Simulation summary

CrZr₆I₁₂ (R3̄)
functional: DFT-r2SCAN
r2SCAN band gap before spin-orbit correction: 1.07 eV